Task: estimate the r2SCAN+rVV10 result for a free-standing (-111) film of 6 cation layers cut from monoclinic (P21/c) ZrO2 (bare, doped with 2 Sm for Zr and 1 O vacancy per 44 Å² cell, dopants in the second cation layer) (remark: not checked against measurements; includes a move of the O vacancy to the surface).
Answer: mean CN_eff(Sm) 7.25, average bond length around samarium 2.348 Å, average Bader charge on the samarium atoms 2.14 e, nearest-neighbor Sm–Sm distance 3.68 Å, minimum Sm–oxygen vacancy separation 4.62 Å and mean change of the bond vectors well away from the dopants 0.08 Å